{"formula": "ZrAg6Al", "sg": "P4/mmm, no. 123", "xc": "GGA-PBEsol", "remark": "without LO-TO splitting", "top zone-centre optical mode [cm^-1]": 252}
{"formula": "LaFePdSb2", "sg": "P4/nmm, no. 129", "xc": "SevenNet-0 (machine-learned potential)", "remark": "without LO-TO splitting", "top zone-centre optical mode [cm^-1]": 252}
{"formula": "H8TiP2F6", "sg": "P-3m1, no. 164", "xc": "SevenNet-l3i5+D3(BJ) (machine-learned potential)", "remark": "without LO-TO splitting", "top zone-centre optical mode [cm^-1]": 2651}
{"formula": "NbW2MoSe8", "sg": "P3m1, no. 156", "xc": "rVV10", "remark": "without LO-TO splitting", "top zone-centre optical mode [cm^-1]": 322}
{"formula": "RuNi2Cu3", "sg": "Pm, no. 6", "xc": "MACE-MPA-0 (machine-learned potential)", "remark": "without LO-TO splitting", "top zone-centre optical mode [cm^-1]": 234}
{"formula": "RbTlLi2Cd2Te4", "sg": "C222, no. 21", "xc": "MACE-MPA-0 (machine-learned potential)", "remark": "without LO-TO splitting", "top zone-centre optical mode [cm^-1]": 282}
{"formula": "ordered YLiSe0.75S0.25Te", "sg": "Pm, no. 6", "xc": "PET-MAD-S 1.6 (machine-learned potential)", "remark": "without LO-TO splitting", "top zone-centre optical mode [cm^-1]": 337}
{"formula": "Ta8Ru3Cu", "sg": "P4/mmm, no. 123", "xc": "GGA-PBEsol", "remark": "without LO-TO splitting", "top zone-centre optical mode [cm^-1]": 202}
{"formula": "RuMn3Ag2", "sg": "Pm, no. 6", "xc": "PET-OMat-S (machine-learned potential)", "remark": "doubtful; without LO-TO splitting", "top zone-centre optical mode [cm^-1]": 214}
{"formula": "MgTiCuGa", "sg": "Pmmm, no. 47", "xc": "PET-OMat-S (machine-learned potential)", "remark": "without LO-TO splitting", "top zone-centre optical mode [cm^-1]": 307}
{"formula": "Ag2POF5", "sg": "Imm2, no. 44", "xc": "SevenNet-0+D3(BJ) (machine-learned potential)", "remark": "without LO-TO splitting", "top zone-centre optical mode [cm^-1]": 947}
{"formula": "SiHBr3", "sg": "P63", "xc": "rVV10", "remark": "without LO-TO splitting", "top zone-centre optical mode [cm^-1]": 2236}
{"formula": "tetragonal CHN", "case": "P = 1 GPa", "xc": "PET-OMAD-S+D3(BJ) (machine-learned potential)", "remark": "without LO-TO splitting", "top zone-centre optical mode [cm^-1]": 3014}
{"formula": "Nb2TaAl", "sg": "P4/mmm, no. 123", "xc": "GGA-PBEsol", "remark": "without LO-TO splitting", "top zone-centre optical mode [cm^-1]": 309}
{"formula": "Sc2BiS", "sg": "R-3m", "xc": "MACE-MPA-0 (machine-learned potential)", "remark": "without LO-TO splitting", "top zone-centre optical mode [cm^-1]": 280}
{"formula": "LaNiNb2O7Cl", "sg": "P4/mmm, no. 123", "xc": "PET-OMat-S (machine-learned potential)", "remark": "without LO-TO splitting", "top zone-centre optical mode [cm^-1]": 969}